Calculated properties

Within GGA-PBEsol, orthorhombic WMo5 in Cmmm is found to have a calculated band gap E_g of 0.00 eV.

Within HISS+SOC, CsNa2Au3Bi2 in R-3m (remark: doubtful: the gap is so narrow that the bands may be crossed or inverted) is found to have a calculated smallest valence-to-conduction band gap at the same k-point of 0.062 eV.

Within PET-OMAD-S (machine-learned potential), trigonal NaKAsH in P3m1 is found to have an atomic volume of 23.9 Å³/atom.

orthorhombic Ni2In3 in Immm was studied in BEEF-vdW, where its near-Fermi-level density of states (DOS, window half-width ≈ 0.2 eV) equals 0.389 states/eV per atom.

Within HSE06+D3(BJ), Cu3AgBr4Cl4 in C2/m (remark: doubtful) is found to have an atomic volume of 23.8 Å³/atom.

Rb2NaAlF6 in P-3m1 was studied in HSE, where its frequency of the lowest Γ-point optical mode (negative values denote imaginary frequencies) equals 38.52 cm-1.

In3Al2P2Sb3 in R3m was studied in PET-MAD-S 1.6 (machine-learned potential), where its C44 equals 23.24 GPa, its Poisson's ratio (Voigt–Reuss–Hill average) equals 0.299, its calculated Vickers hardness (empirical relation) equals 3.795 GPa, its longitudinal acoustic velocity (polycrystalline average) equals 4.278 km/s, its S-wave velocity of the polycrystalline material equals 2.292 km/s and its elastic Debye temperature θ_D equals 249.0 K.

In4NPAs2 in P3m1 (+1.5% biaxial strain in the (10-10) plane) was studied in SevenNet-0 (machine-learned potential), where its frequency of the lowest Γ-point optical mode (negative values denote imaginary frequencies) equals 24.03 cm-1.